Simulation summary

Task: estimate the PBEsol result for N-doped Pca2₁ ZrO2 with N substituting on 3.12% of the anion sublattice and compensating O vacancies on 1.56% of O sites ((111) film at +2% biaxial strain, Zr32O61N2 cell, uniform polarization reversal with oxygen crossing the cation planes, through Pbcm) (remark: not checked against measurements).
Answer: polarisation switching barrier 159.3 meV per formula unit, total energy change on polarization reversal with the dopant configuration frozen 15.5 meV per formula unit and ½ΔP on switching, c-axis component 69.6 μC/cm2